Computed values

At the r2SCAN+rVV10 level, the (1 1 0) facet of alluaudite-type NaCdIn2P3O12 shows a semilocal ionisation energy of 7.57 eV and a semilocal electron affinity of 3.60 eV.
At the r2SCAN+rVV10 level, Na6SeS5 (P-62m) shows a net moment of 0.00 μB per atom.
At the derived from r2SCAN, and from the RPA on the lowest face (on RPBE's orbitals, with r2SCAN's relaxation) level, intermetallic Ni2CuAl (No. 139) shows a ratio of shear modulus times atomic spacing to surface energy by the RPA of 8.5.
At the r2SCAN+rVV10 level, Gd2IrTe (Pnma) shows a volume of 25.9 Å³ per atom.